Simulation summary

According to scalar-relativistic r2SCAN, an isolated pair of neutral Al and Bi atoms (lowest electronic state found, relative to the separate atoms) (remark: not checked against measurements; lacks spin-orbit coupling, which matters here) has an interatomic potential energy U(r) at r = 1.6 Å of 11.35 eV, an interatomic potential energy U(r) at r = 1.8 Å of 4.175 eV, an interatomic potential energy U(r) at r = 2 Å of 0.832 eV, an interatomic potential energy U(r) at r = 2.2 Å of -0.815 eV and an interatomic potential energy U(r) at r = 2.4 Å of -1.569 eV.
At the RPBE//rev-vdW-DF2 level, the surface dissociation step OSiO* + * → SiO* + O* on Al/Sc-terminated Al3Sc(111) (remark: not checked against measurements) shows a reaction energy with each species adsorbed separately of -0.25 eV.
According to r2SCAN+rVV10, the reaction Ru(tmm)(CO)3 → Ru(tmm)(CO)2* + CO* (Ru(tmm)(CO)3 = tricarbonyl(trimethylenemethane)ruthenium) at a full inhibitor layer of acetylacetone (enol) (bound by Hacac → C5H7O2* + ½ H2; 2.7 per nm²), less one molecule per cell, on clean (111) facet of Cu (1.48 nm² supercell) (remark: not checked against measurements; the inhibitors move aside, over an unknown barrier) has an adsorbed-product state energy with respect to the isolated reactants of -1.48 eV.
According to ωB97M-V//ωB97X-D3(BJ), the gas-phase ion-pair formation e⁻ + ZnHBr → ZnH⁺ + Br⁻ + e⁻ (remark: not checked against measurements) has a thermodynamic threshold (T = 0 K) of 8.60 eV.